DFT results

## NbTaTi2Si4 (Pmmm, No. 47), neutral Ta-site vacancy, 32-atom cell, from the pure elements
SCAN results
remark: doubtful: it includes the strain energy of another functional's geometry
formation energy E_f: 2.1 eV

## SnPtS2Se2 (P3m1, No. 156), neutral Sn antisite on the Se site (next to 3 Pt), 24-atom cell, from the pure elements
vdW-DF-cx results
remark: doubtful: it includes the strain energy of another functional's geometry
formation energy E_f: 0.9 eV

## sulvanite-type copper tantalum selenide, neutral Cu antisite on the Ta site, 32-atom cell, from the pure elements
PBEsol results
remark: doubtful
formation energy E_f: 4.0 eV

## hafnium diselenide (HfSe2), neutral Se-site vacancy in a sheet, 36-atom cell, Hf-rich
MACE-MPA-0 (machine-learned potential) results
formation energy E_f: 0.7 eV

## B2Al3P4As (R3m), neutral B-on-Al antisite (site 3 of 3), 40-atom cell, from the pure elements
r2SCAN+D3(BJ) results
formation energy E_f: 0.8 eV

## TaRu3 (Pm-3m), neutral O interstitial, 32-atom cell, Ta-rich
r2SCAN results
remark: doubtful: it includes the strain energy of another functional's geometry
formation energy E_f: -1.4 eV

## ScTaC2 (R-3m, No. 166), neutral interstitial N, 28-atom cell, from the pure elements
MACE-MPA-0 (machine-learned potential) results
formation energy E_f: 1.8 eV

## La3YO6 (Cm, No. 8), neutral Y antisite on the La site (site 2 of 3), 30-atom cell, from the pure elements
r2SCAN+rVV10 results
remark: doubtful: it includes the strain energy of another functional's geometry
formation energy E_f: -0.6 eV

## TaSi2C3 (P3m1), neutral Si vacancy (site 2 of 4), 48-atom cell, from the pure elements
rev-vdW-DF2 results
remark: doubtful: it includes the strain energy of another functional's geometry
formation energy E_f: 6.1 eV

## In2GaAlN4 (P2_1, No. 4), neutral native Al interstitial, 32-atom cell, from the pure elements
SevenNet-0 (machine-learned potential) results
formation energy E_f: 3.1 eV

## WMoS2Se2 (P-6m2, No. 187), neutral Mo-site vacancy, under -1.5% of biaxial strain in the (0001) plane (on the ordered crystal's own axes), 24-atom cell, from the pure elements
PBE+D3(BJ) results
formation energy E_f: 4.9 eV

## Ti2InC (P63/mmc), neutral C vacancy, 32-atom cell, from the pure elements
MACE-MPA-0 (machine-learned potential) results
formation energy E_f: 3.2 eV

## gallium nitride (GaN), neutral native Ga interstitial, 36-atom cell, Ga-rich
PBEsol results
formation energy E_f: 8.3 eV

## Si2CGe (Cm, No. 8), neutral C-site vacancy, under +2% of biaxial strain in the (10-10) plane (on the ordered crystal's own axes), 32-atom cell, from the pure elements
PBE results
formation energy E_f: -2.8 eV

## HZO (HfZrO4) (Pc, No. 7), neutral Zr-site vacancy, 24-atom cell, from the pure elements
LDA results
remark: doubtful: it includes the strain energy of another functional's geometry
formation energy E_f: 17.0 eV

## LiCrSi2O6 (C2/c), neutral Si-on-Cr antisite, 40-atom cell, from the pure elements
r2SCAN results
remark: doubtful
formation energy E_f: 1.2 eV